Simulation summary

Q: What does PET-OMat-S (machine-learned potential) give for a (1 1 0)-oriented surface of Rh<sub>4</sub>VMg<sub>3</sub> [P4/mmm, no. 123] (slab thickness = 8.6 Å)?
A: The surface energy is 1.58 J/m².